HSE run on As3 Cd2 P1 Si2 [C2] finished: theoretical band gap = 1.73 eV
r2SCAN+rVV10 run on ordered Mg0.75Hg0.25Te [I-42m] finished: theoretical band gap = 1.89 eV